{"formula": "In–O bond cleavage in In(OH)2(H2O)-OIn(OH)2(H2O) (a cluster model of In2O3) by H2O2 in aqueous solution with the reagent's O–O bond left intact", "case": "3 further explicit waters, etchant at 1 mol/L, a path on which the metal first binds the new group", "xc": "ωB97M-V/SMD//B3LYP-D4", "remark": "this method missed its lab check; the metal has fewer neighbors than in many solids, so may react far more easily than its film; the metal may hold too few waters; ωB97M-V's barriers on metals are below measured ones; forms with a further bridge, which can be much lower, were left out", "Gibbs energy of activation at 25 °C taken as the largest increase from the reactants or any preceding minimum [kJ mol⁻¹]": 38.4, "base-10 logarithm of the per-bond Eyring rate in s⁻¹ at 25 °C and an etchant concentration of 1 mol L⁻¹": 6.1}
{"formula": "aqueous-phase Si–H scission of SiH(OH)2-H by the OH⁻ ion", "case": "3 further explicit waters, etchant at 1 mol/L, associative path", "xc": "ωB97M-V/C-PCM//B3LYP-D4", "remark": "this method missed its lab check", "Gibbs energy of activation at 25 °C taken as the largest increase from the reactants or any preceding minimum [kJ mol⁻¹]": 44.2, "base-10 logarithm of the per-bond Eyring rate in s⁻¹ at 25 °C and an etchant concentration of 1 mol L⁻¹": 5.1}
{"formula": "reaction of H3O⁺(aq) with the MoO3 model cluster MoO2(OH)-OMoO2OH that hydrolyzes the Mo–O bond", "case": "4 further explicit waters, etchant at 1 mol/L, hydrolysis", "xc": "ωB97M-V/SMD//B3LYP-D4", "remark": "this method missed its lab check; the metal has fewer neighbors than in many solids, so may react far more easily than its film; the metal may hold too few waters; ωB97M-V's barriers on metals are below measured ones; forms with a further bridge, which can be much lower, were left out", "Gibbs energy of activation at 25 °C taken as the largest increase from the reactants or any preceding minimum [kJ mol⁻¹]": 42.8, "base-10 logarithm of the per-bond Eyring rate in s⁻¹ at 25 °C and an etchant concentration of 1 mol L⁻¹": 5.3}
{"formula": "the aqueous cleavage of the Si-O bond of Si-OH at a corner of the cage Si4O6, whose other corners bear H (a cluster model of SiO2) by acid hydrolysis with H3O⁺", "case": "3 further explicit waters, etchant at 1 mol/L, associative path", "xc": "LC-ωPBE-D3(BJ)/SMD//B3LYP-D4", "remark": "this method missed its lab check; probably too high, as the hydronium must stay beside the bond", "Gibbs energy of activation at 25 °C taken as the largest increase from the reactants or any preceding minimum [kJ mol⁻¹]": 72.2, "base-10 logarithm of the per-bond Eyring rate in s⁻¹ at 25 °C and an etchant concentration of 1 mol L⁻¹": 0.1}
{"formula": "the aqueous cleavage of the Si-Si bond of SiH(OH)-SiH2 in the ring SiH(OH)(SiH2)5 (a cluster model of amorphous silicon) by HF2⁻", "case": "3 further explicit waters, etchant at 1 mol/L, associative path", "xc": "r²SCAN-D4/SMD//B3LYP-D4", "remark": "this method missed its lab check", "Gibbs energy of activation at 25 °C taken as the largest increase from the reactants or any preceding minimum [kJ mol⁻¹]": 52.0, "base-10 logarithm of the per-bond Eyring rate in s⁻¹ at 25 °C and an etchant concentration of 1 mol L⁻¹": 3.7}
{"formula": "silicon native-oxide cluster Si(OSiH3)(SiH3)2-H: Si-H cleavage by aqueous HF2⁻ with NH4⁺", "case": "3 further explicit waters, etchant at 1 mol/L, its parts already together, associative path", "xc": "LC-ωPBE-D3(BJ)/SMD//B3LYP-D4", "remark": "this method missed its lab check", "Gibbs energy of activation at 25 °C taken as the largest increase from the reactants or any preceding minimum [kJ mol⁻¹]": 67.8, "log10(k_Eyring/s⁻¹) per bond at 25 °C with 1 mol/L pre-associated etchant": 0.9}
{"formula": "the aqueous cleavage of the Cd-Te bond of Cd(OH)(H2O)2-TeH (a cluster model of CdTe) by H3PO4", "case": "3 further explicit waters, etchant at 1 mol/L, a path on which the metal first binds the new group", "xc": "ωB97M-V/SMD//B3LYP-D4", "remark": "this method missed its lab check; the metal has fewer neighbors than in many solids, so may react far more easily than its film; the metal may hold too few waters; ωB97M-V's barriers on metals are below measured ones", "Gibbs energy of activation at 25 °C taken as the largest increase from the reactants or any preceding minimum [kJ mol⁻¹]": 51.9, "base-10 logarithm of the per-bond Eyring rate in s⁻¹ at 25 °C and an etchant concentration of 1 mol L⁻¹": 3.7}
{"formula": "cleavage of the Si–H bond in the Si(SiH3)3–H cluster model of silicon by F⁻ in aqueous solution", "case": "2 further explicit waters, etchant at 1 mol/L, associative path", "xc": "DLPNO-CCSD(T)/CBS//B3LYP-D4 plus ωB97M-V/SMD solvation", "remark": "this method missed its lab check", "Gibbs energy of activation at 25 °C taken as the largest increase from the reactants or any preceding minimum [kJ mol⁻¹]": 109.2, "base-10 logarithm of the per-bond Eyring rate in s⁻¹ at 25 °C and an etchant concentration of 1 mol L⁻¹": -6.3}
{"formula": "aqueous cleavage of the Si-O bond of Si(C6H5)(OH)2-OSiH3 (a cluster model of a low-k film or a silane's monolayer) by H3PO4", "case": "3 further explicit waters, etchant at 1 mol/L, an alternative to the lowest path found, associative path", "xc": "ωB97M-V/SMD//B3LYP-D4", "remark": "this method missed its lab check", "Gibbs energy of activation at 25 °C taken as the largest increase from the reactants or any preceding minimum [kJ mol⁻¹]": 80.9}
{"formula": "the aqueous cleavage of the Si-Br bond of Si(SiH3)3-Br (a cluster model of silicon after a halogen's etch) by HF", "case": "6 further explicit waters, etchant at 1 mol/L, associative path", "xc": "PBE0-D3(BJ)/SMD//B3LYP-D4", "remark": "this method missed its lab check; rough, as its top isn't a saddle", "Gibbs energy of activation at 25 °C taken as the largest increase from the reactants or any preceding minimum [kJ mol⁻¹]": 37.0, "base-10 logarithm of the per-bond Eyring rate in s⁻¹ at 25 °C and an etchant concentration of 1 mol L⁻¹": 6.3}
{"formula": "reaction of H3O⁺(aq) with the AlP model cluster AlCl2(H2O)-PH2 that hydrolyzes the Al–P bond", "case": "3 further explicit waters, etchant at 1 mol/L, hydrolysis", "xc": "DLPNO-CCSD(T)/CBS//B3LYP-D4 plus ωB97M-V/SMD solvation", "remark": "this method missed its lab check; the metal has fewer neighbors than in many solids, so may react far more easily than its film; the metal may hold too few waters; ωB97M-V's barriers on metals are below measured ones", "Gibbs energy of activation at 25 °C taken as the largest increase from the reactants or any preceding minimum [kJ mol⁻¹]": 46.8, "base-10 logarithm of the per-bond Eyring rate in s⁻¹ at 25 °C and an etchant concentration of 1 mol L⁻¹": 4.6}
{"formula": "aqueous cleavage of the Si-Ge bond of Si(OH)-Ge at a corner of a ten-atom cage cut from silicon and capped with H, as on a (111) face, with Si elsewhere (a cluster model of SiGe) by OH⁻", "case": "3 further explicit waters, etchant at 1 mol/L, direct path with no adduct", "xc": "PBE0-D3(BJ)/SMD//B3LYP-D4", "remark": "this method missed its lab check; ωB97M-V's barriers for Ge and SiGe are far above those from measured etch rates", "Gibbs energy of activation at 25 °C taken as the largest increase from the reactants or any preceding minimum [kJ mol⁻¹]": 68.3, "base-10 logarithm of the per-bond Eyring rate in s⁻¹ at 25 °C and an etchant concentration of 1 mol L⁻¹": 0.8}
{"formula": "oxidation of the Ga–P bond in the GaP cluster model Ga(OH)2(H2O)-PH2 by Cl2 in aqueous solution", "case": "3 further explicit waters, etchant at 1 mol/L, multistep oxidation", "xc": "ωB97M-V/C-PCM//B3LYP-D4", "remark": "this method missed its lab check; rough, as its top isn't a saddle; the metal has fewer neighbors than in many solids, so may react far more easily than its film; the metal may hold too few waters; ωB97M-V's barriers on metals are below measured ones", "Gibbs energy of activation at 25 °C taken as the largest increase from the reactants or any preceding minimum [kJ mol⁻¹]": 1.1, "base-10 logarithm of the per-bond Eyring rate in s⁻¹ at 25 °C and an etchant concentration of 1 mol L⁻¹": 12.6}
{"formula": "oxidation of the Cd–Se bond in the CdSe cluster model Cd(OH)(H2O)2-SeH by H2O2 in aqueous solution", "case": "3 further explicit waters, etchant at 1 mol/L, a second alternative to the lowest path found, multistep oxidation", "xc": "LC-ωPBE-D3(BJ)/SMD//B3LYP-D4", "remark": "this method missed its lab check; the vibrations don't confirm a saddle; the metal has fewer neighbors than in many solids, so may react far more easily than its film; the metal may hold too few waters; ωB97M-V's barriers on metals are below measured ones", "Gibbs energy of activation at 25 °C taken as the largest increase from the reactants or any preceding minimum [kJ mol⁻¹]": 144.8}
{"formula": "reaction of H3O⁺(aq) with the SiO2 model cluster Si(OH)3-OSi(OH)3 that hydrolyzes the Si–O bond", "case": "6 further explicit waters, etchant at 1 mol/L, associative path", "xc": "PBE0-D3(BJ)/SMD//B3LYP-D4", "remark": "this method missed its lab check; a lower path may exist; probably too high, as the hydronium must stay beside the bond", "Gibbs energy of activation at 25 °C taken as the largest increase from the reactants or any preceding minimum [kJ mol⁻¹]": 77.0, "base-10 logarithm of the per-bond Eyring rate in s⁻¹ at 25 °C and an etchant concentration of 1 mol L⁻¹": -0.7}
{"formula": "neutral aqueous hydrolysis of SiH2(GeH3)–GeH3 (a cluster mimicking SiGe) at the Si–Ge bond", "case": "no further explicit waters, etchant at 1 mol/L, direct path with no adduct", "xc": "LC-ωPBE-D3(BJ)/SMD//B3LYP-D4", "remark": "this method missed its lab check; ωB97M-V's barriers for Ge and SiGe are far above those from measured etch rates", "Gibbs energy of activation at 25 °C taken as the largest increase from the reactants or any preceding minimum [kJ mol⁻¹]": 180.4, "log10 of the Eyring rate constant per bond (s⁻¹) in pure water at 25 °C": -18.8}
{"formula": "aqueous-phase Si–Br bond cleavage by H2O in a Si(SiH3)3–Br cluster representing silicon after halogen etching", "case": "2 further explicit waters, in pure water, associative path", "xc": "ωB97M-V/C-PCM//B3LYP-D4", "remark": "this method missed its lab check; rough, as its top isn't a saddle", "Gibbs energy of activation at 25 °C taken as the largest increase from the reactants or any preceding minimum [kJ mol⁻¹]": 30.3, "log10 of the Eyring rate constant per bond (s⁻¹) in pure water at 25 °C": 7.5}
{"formula": "reaction of SiH(GeH3)2–OH (model compound for SiGe) with HF and the H3O⁺ ion that cleaves the Si–O linkage in water", "case": "3 further explicit waters, etchant at 1 mol/L, its parts already together, an alternative to the lowest path found, direct path with no adduct", "xc": "ωB97M-V/C-PCM//B3LYP-D4", "remark": "this method missed its lab check", "Gibbs energy of activation at 25 °C taken as the largest increase from the reactants or any preceding minimum [kJ mol⁻¹]": 48.8}
{"formula": "aqueous Y(OH)F(H2O)-OY(OH)2(H2O) + OH⁻ reaction (Y–O cleavage, Y2O3 cluster model)", "case": "3 further explicit waters, etchant at 1 mol/L, hydrolysis", "xc": "ωB97M-V/C-PCM//B3LYP-D4", "remark": "this method missed its lab check; the metal has fewer neighbors than in many solids, so may react far more easily than its film; the metal may hold too few waters; ωB97M-V's barriers on metals are below measured ones; forms with a further bridge, which can be much lower, were left out", "Gibbs energy of activation at 25 °C taken as the largest increase from the reactants or any preceding minimum [kJ mol⁻¹]": 33.6, "base-10 logarithm of the per-bond Eyring rate in s⁻¹ at 25 °C and an etchant concentration of 1 mol L⁻¹": 6.9}
{"formula": "silicon–oxygen bond rupture by HF2⁻ together with NH4⁺ in water for the Si(CH3)(OH)2–OSi(OH)3 cluster representing a low-k organosilicate", "case": "3 further explicit waters, etchant at 1 mol/L, its parts already together, an alternative to the lowest path found, associative path", "xc": "ωB97M-V/SMD//B3LYP-D4", "remark": "this method missed its lab check", "Gibbs energy of activation at 25 °C taken as the largest increase from the reactants or any preceding minimum [kJ mol⁻¹]": 57.9}
{"formula": "wet-chemical oxidation of the Si-Si bond in the silicon model cluster SiH3-SiH3 by aqueous H2O2", "case": "6 further explicit waters, etchant at 1 mol/L, multistep oxidation", "xc": "ωB97M-V/C-PCM//B3LYP-D4", "remark": "this method missed its lab check", "Gibbs energy of activation at 25 °C taken as the largest increase from the reactants or any preceding minimum [kJ mol⁻¹]": 137.8, "base-10 logarithm of the per-bond Eyring rate in s⁻¹ at 25 °C and an etchant concentration of 1 mol L⁻¹": -11.3}
{"formula": "HF-induced splitting of Si(OH)2F-OSi(OH)3 (SiO2 model cluster) at its Si–O bond under aqueous conditions", "case": "6 further explicit waters, etchant at 1 mol/L, associative path", "xc": "LC-ωPBE-D3(BJ)/SMD//B3LYP-D4", "remark": "this method missed its lab check", "Gibbs energy of activation at 25 °C taken as the largest increase from the reactants or any preceding minimum [kJ mol⁻¹]": 41.3, "base-10 logarithm of the per-bond Eyring rate in s⁻¹ at 25 °C and an etchant concentration of 1 mol L⁻¹": 5.6}
{"formula": "oxidative attack of CH3C(O)OOH on the Si–H bond of the SiGe model cluster SiH2(GeH3)-H in aqueous solution", "case": "3 further explicit waters, etchant at 1 mol/L, an alternative to the lowest path found, one-step oxidation", "xc": "r²SCAN-D4/SMD//B3LYP-D4", "remark": "this method missed its lab check", "Gibbs energy of activation at 25 °C taken as the largest increase from the reactants or any preceding minimum [kJ mol⁻¹]": 95.7}
{"formula": "scission by aqueous OH⁻ of the Sn–N bond in a SnF3-NHSn(OH)3 cluster modeling the oxidized surface of tin nitride", "case": "3 further explicit waters, etchant at 1 mol/L, hydrolysis", "xc": "PBE0-D3(BJ)/SMD//B3LYP-D4", "remark": "this method missed its lab check; rough, as its top isn't a saddle; the metal has fewer neighbors than in many solids, so may react far more easily than its film; the metal may hold too few waters; ωB97M-V's barriers on metals are below measured ones; forms with a further bridge, which can be much lower, were left out", "Gibbs energy of activation at 25 °C taken as the largest increase from the reactants or any preceding minimum [kJ mol⁻¹]": 87.4, "base-10 logarithm of the per-bond Eyring rate in s⁻¹ at 25 °C and an etchant concentration of 1 mol L⁻¹": -2.5}
{"formula": "Si-O bond breaking by aqueous HF/HCl etchant in the Si(CH3)2(OH)-OSiH3 cluster model of low-k carbon-doped oxide", "case": "3 further explicit waters, etchant at 1 mol/L, its parts already together, associative path", "xc": "r²SCAN-D4/SMD//B3LYP-D4", "remark": "this method missed its lab check", "Gibbs energy of activation at 25 °C taken as the largest increase from the reactants or any preceding minimum [kJ mol⁻¹]": 65.8, "log10(k_Eyring/s⁻¹) per bond at 25 °C with 1 mol/L pre-associated etchant": 1.3}
{"formula": "H3PO4-induced splitting of Si(OSiH3)F2-OSiH3 (SiO2 model cluster) at its Si–O bond under aqueous conditions", "case": "1 further explicit water, etchant at 1 mol/L, an alternative to the lowest path found, associative path", "xc": "ωB97M-V/C-PCM//B3LYP-D4", "remark": "this method missed its lab check", "Gibbs energy of activation at 25 °C taken as the largest increase from the reactants or any preceding minimum [kJ mol⁻¹]": 69.4}
{"formula": "reaction of NbO(OH)2–ONbO(OH)2 (model compound for Nb2O5) with HF and the H3O⁺ ion that cleaves the Nb–O linkage in water", "case": "3 further explicit waters, etchant at 1 mol/L, its parts already together, an alternative to the lowest path found, a path on which the metal first binds the new group", "xc": "LC-ωPBE-D3(BJ)/SMD//B3LYP-D4", "remark": "this method missed its lab check; rough, as a constrained structure stands in for a saddle; a structure keeps a stray imaginary mode; the metal has fewer neighbors than in many solids, so may react far more easily than its film; the metal may hold too few waters; ωB97M-V's barriers on metals are below measured ones; forms with a further bridge, which can be much lower, were left out", "Gibbs energy of activation at 25 °C taken as the largest increase from the reactants or any preceding minimum [kJ mol⁻¹]": 37.4}
{"formula": "oxidation of the Ge-Ge bond of cluster-model germanium, Ge(GeH3)2(OH)-GeH3, by H2O2 with added F⁻ in water", "case": "3 further explicit waters, etchant at 1 mol/L, its parts already together, multistep oxidation", "xc": "PBE0-D3(BJ)/SMD//B3LYP-D4", "remark": "this method missed its lab check; ωB97M-V's barriers for Ge and SiGe are far above those from measured etch rates", "Gibbs energy of activation at 25 °C taken as the largest increase from the reactants or any preceding minimum [kJ mol⁻¹]": 113.3, "log10(k_Eyring/s⁻¹) per bond at 25 °C with 1 mol/L pre-associated etchant": -7.0}
{"formula": "Si–N bond cleavage by aqueous HF2⁻ in the silicon nitride cluster model Si(NH2)2(OH)-NHSiH3", "case": "1 further explicit water, etchant at 1 mol/L, associative path", "xc": "ωB97M-V/SMD//B3LYP-D4", "remark": "this method missed its lab check; probably overstates the barrier, as another protonated group would leave first; with so few waters the barrier may be far off; ωB97M-V's Si-N barriers are far below those from measured etch rates", "Gibbs energy of activation at 25 °C taken as the largest increase from the reactants or any preceding minimum [kJ mol⁻¹]": 69.6, "base-10 logarithm of the per-bond Eyring rate in s⁻¹ at 25 °C and an etchant concentration of 1 mol L⁻¹": 0.6, "base-10 logarithm of the second-order rate constant per bond in L/(mol·s) from the Eyring equation at 25 °C and infinite dilution": 3.4}
{"formula": "the aqueous cleavage of the Si-N bond of Si(NH2)2(OH)-NH2 (a cluster model of silicon nitride) by F⁻ with NH4⁺", "case": "3 further explicit waters, etchant at 1 mol/L, its parts already together, associative path", "xc": "DLPNO-CCSD(T)/CBS//B3LYP-D4 plus ωB97M-V/SMD solvation", "remark": "this method missed its lab check; ωB97M-V's Si-N barriers are far below those from measured etch rates", "Gibbs energy of activation at 25 °C taken as the largest increase from the reactants or any preceding minimum [kJ mol⁻¹]": 33.8, "log10(k_Eyring/s⁻¹) per bond at 25 °C with 1 mol/L pre-associated etchant": 6.9}
{"formula": "the aqueous cleavage of the Si-C bond of Si(OH)F2-CH3 (a cluster model of a low-k organosilicate) by F⁻ with NH4⁺", "case": "3 further explicit waters, etchant at 1 mol/L, its parts already together, an alternative to the lowest path found, associative path", "xc": "ωB97M-V/SMD//B3LYP-D4", "remark": "this method missed its lab check", "Gibbs energy of activation at 25 °C taken as the largest increase from the reactants or any preceding minimum [kJ mol⁻¹]": 152.0}
{"formula": "aqueous cleavage of the Sn-O bond of Sn(OH)3-OZn(OH)(H2O)2 (a cluster model of an oxide of In, Ga, Zn or Sn, such as IGZO or ITO) by acid hydrolysis with H3O⁺", "case": "3 further explicit waters, etchant at 1 mol/L, hydrolysis", "xc": "ωB97M-V/C-PCM//B3LYP-D4", "remark": "this method missed its lab check; the metal has fewer neighbors than in many solids, so may react far more easily than its film; the metal may hold too few waters; ωB97M-V's barriers on metals are below measured ones; forms with a further bridge, which can be much lower, were left out", "Gibbs energy of activation at 25 °C taken as the largest increase from the reactants or any preceding minimum [kJ mol⁻¹]": 51.8, "base-10 logarithm of the per-bond Eyring rate in s⁻¹ at 25 °C and an etchant concentration of 1 mol L⁻¹": 3.7}